compound; space group; system; method; theoretical electronic band gap [eV]
AuAlS2; #15; +1.5% biaxial strain in (001), no Poisson relaxation; rev-vdW-DF2; 0.83
ZrAgAl; #187; -0.75% axial strain in the [0001] direction; SOGGA; 0.00
CaZnW2O8; #82; -; DFT-HSE06; 4.33
SrPbTeO6; #149; under +4.5% shear between [0001] and [11-20]; DFT-PBEsol; 1.81